Computed values

Calculations on the magnesium carbide MgC7 (Cmmm) with DFT (r2SCAN) yield a density of 2.52 g/cc, a decomposition energy (negative if stable) of 216 meV/atom, an atomization energy per atom of 6.66 eV/atom and a density of states at the Fermi energy of 0.18 per eV per atom. Calculations on chalcopyrite AgGaSe2 with r2SCAN+rVV10 yield a density of 5.69 g/cc, a decomposition energy (negative if stable) of -28 meV/atom and an atomization energy per atom of 3.42 eV/atom. When it is measured, the density is 5.84 g/cm³ (chalcopyrite, X-ray) and the cohesive energy is 3.651 eV per atom (mass spectrometry). Calculations on CoNi3 intermetallic (R-3m) with DFT (r2SCAN) yield a density of 9.22 g/cc, a decomposition energy (negative if stable) of 29 meV/atom, an atomization energy per atom of 4.66 eV/atom and a density of states at the Fermi energy of 1.11 per eV per atom. Calculations on the nickel copper gallium silicide Ni6Cu3Ga2Si (P-3m1) with DFT (r2SCAN) yield a density of 8.83 g/cc, a decomposition energy (negative if stable) of 33 meV/atom, an atomization energy per atom of 4.44 eV/atom and a density of states at the Fermi energy of 0.54 per eV per atom.